First-principles data

| formula | symmetry | method | result |
|---|---|---|---|
| rhombohedral Zn17ZrMg | R3m, rhombohedral | r2SCAN meta-GGA | zirconium 4d density of states at the Fermi energy per eV per zirconium atom 0.76; zinc 3d density of states at the Fermi energy per eV per zinc atom 0.006 |
| tetragonal Co2DySi2 | I4/mmm, tetragonal | r2SCAN meta-GGA | dysprosium 5d density of states at the Fermi energy per eV per dysprosium atom 0.45; cobalt 3d density of states at the Fermi energy per eV per cobalt atom 0.57; silicon 3p density of states at the Fermi energy per eV per silicon atom 0.17 |
| rhombohedral ZnRu4Zr3 | R-3m, rhombohedral | r2SCAN meta-GGA | zirconium 4d density of states at the Fermi energy per eV per zirconium atom 0.24; ruthenium 4d density of states at the Fermi energy per eV per ruthenium atom 0.35; zinc 3d density of states at the Fermi energy per eV per zinc atom 0.014 |
| tetragonal Ga3Pd2Rh | P4/mmm, tetragonal | r2SCAN meta-GGA | rhodium 4d density of states at the Fermi energy per eV per rhodium atom 0.38; palladium 4d density of states at the Fermi energy per eV per palladium atom 0.24; gallium 4s density of states at the Fermi energy per eV per gallium atom 0.14; gallium 4p density of states at the Fermi energy per eV per gallium atom 0.22 |
| tetragonal Sn2InSe4 | I-42d, tetragonal | r2SCAN+rVV10 | indium 5s density of states at the Fermi energy per eV per indium atom 0.016; indium 5p density of states at the Fermi energy per eV per indium atom 0.023; tin 5s density of states at the Fermi energy per eV per tin atom 0.24; tin 5p density of states at the Fermi energy per eV per tin atom 0.080; selenium 4p density of states at the Fermi energy per eV per selenium atom 0.25 |
| tetragonal Rh4ZrSc5 | P4/mmm, tetragonal | r2SCAN meta-GGA | scandium 3d density of states at the Fermi energy per eV per scandium atom 0.36; zirconium 4d density of states at the Fermi energy per eV per zirconium atom 1.02; rhodium 4d density of states at the Fermi energy per eV per rhodium atom 0.29 |
| orthorhombic Ag2LiF4 | Fddd, orthorhombic | r2SCAN meta-GGA | silver 4d density of states at the Fermi energy per eV per silver atom 0.57; fluorine 2p density of states at the Fermi energy per eV per fluorine atom 0.14 |
| tetragonal AlMn2Zr3 | P4/mmm, tetragonal | r2SCAN meta-GGA | zirconium 4d density of states at the Fermi energy per eV per zirconium atom 0.87; manganese 3d density of states at the Fermi energy per eV per manganese atom 0.31; aluminum 3p density of states at the Fermi energy per eV per aluminum atom 0.14 |
| hexagonal Ir6CrW | P-6m2, hexagonal | r2SCAN meta-GGA | tungsten 5d density of states at the Fermi energy per eV per tungsten atom 0.37; chromium 3d density of states at the Fermi energy per eV per chromium atom 0.97; iridium 5d density of states at the Fermi energy per eV per iridium atom 0.53 |
| CmPt2Sn | P63/mmc | r2SCAN meta-GGA | Fermi-level density of states projected onto Cm 6d orbitals (eV⁻¹ per Cm atom) 0.46; Fermi-level density of states projected onto Cm 5f orbitals (eV⁻¹ per Cm atom) 0.075; platinum 5d density of states at the Fermi energy per eV per platinum atom 0.20; tin 5s density of states at the Fermi energy per eV per tin atom 0.038; tin 5p density of states at the Fermi energy per eV per tin atom 0.54 |
| cubic CoRb4H6 | Im-3m, cubic | r2SCAN meta-GGA | cobalt 3d density of states at the Fermi energy per eV per cobalt atom 0.059; hydrogen 1s density of states at the Fermi energy per eV per hydrogen atom 0.031 |
| tetragonal Zn2ZrCa | P4/mmm, tetragonal | r2SCAN meta-GGA | calcium 3d density of states at the Fermi energy per eV per calcium atom 0.36; zirconium 4d density of states at the Fermi energy per eV per zirconium atom 0.79; zinc 3d density of states at the Fermi energy per eV per zinc atom 0.009 |